Simulation summary

At the r2SCAN+rVV10 level, orthorhombic VNi5 (space group Cmmm, no. 65) shows an enthalpy of formation of -0.1 eV/atom.